Calculated properties

Formula  Case  Theory  Remark  Bader charge of the reacting Ru atom at the transition state [e]  Bader charge of the reacting O atom at the transition state [e]  Bader charge of the reacting Hf atom at the transition state [e]  Bader charge of the reacting N atom at the transition state [e]
Ru(0001) (clean surface)  reaction [C6H5O]* + Hf(NMe2)4 → NMe2* + [C6H5O]Hf(NMe2)3* (Hf(NMe2)4 = tetrakis(dimethylamido)hafnium) at a full inhibitor layer of phenol (bound by phenol → C6H5O* + ½ H2; 2.5 per nm²), less one molecule per cell,, 1.57 nm² supercell  r²SCAN+rVV10  an unconfirmed saddle  0.02  -1.25  2.44  -1.10